{"formula": "tetragonal tin monoxide", "case": "O monovacancy paired with a Na substitutional on Sn, charge +1", "xc": "r2SCAN", "remark": "such values missed their lab check, which had only other elements", "average change in tin 3d binding energy from its perfect-crystal value for 2 atoms 2.9 Å from the defect center (initial-state approximation) [eV]": 0.26, "initial-state Sn 3d core-level binding energy shift relative to the pristine crystal for an atom 3.2 Å from the defect center [eV]": 0.27, "average change in tin 3d binding energy from its perfect-crystal value for 2 atoms 3.7 Å from the defect center (initial-state approximation) [eV]": 0.04, "initial-state Sn 3d BE shift vs. pristine bulk (one atom at 3.9 Å from the defect center, lower-valued of 2 distinct environments there) [eV]": 0.10, "initial-state Sn 3d core-level binding energy shift relative to the pristine crystal for an atom 3.9 Å from the defect center (higher value of 2 inequivalent site types at that distance) [eV]": 0.16, "initial-state Sn 3d BE shift vs. pristine bulk (one atom at 4.7 Å from the defect center, lower-valued of 2 distinct environments there) [eV]": -0.04}